Calculated properties

| formula | symmetry | method | result |
|---|---|---|---|
| BaMn3O6 | C2/m | r2SCAN | ρ 5.76 g cm⁻³; signed distance to the hull of all other phases (positive above) 49 meV/atom; atomization energy per atom 5.18 eV per atom; electronic DOS g(E_F) 0.15 per eV per atom |
| Li2CdSiTe2S2 | C2 | r2SCAN | net magnetization 0.00 μ_B/atom |
| Sr3Mg4Sn4 | Immm | r2SCAN | bulk elastic modulus 42 GPa |
| monoclinic Rb₃GdSc₂O₆ | No. 12 | HSE06 | theoretical smallest valence-to-conduction band separation at the same k-point 4.78 eV; theoretical energy gap including spin-orbit interaction 4.71 eV; ρ 5.30 g cm⁻³; signed distance to the hull of all other phases (positive above) 30 meV/atom |